DFT results

## Mg4Bi2AsPO12 in Amm2
r2SCAN+D3(BJ) results
remark: doubtful: it includes the strain energy of another functional's geometry
energy of mixing from Mg2BiPO6 and Mg2BiAsO6 in the Cmcm structure: 3.129 meV/atom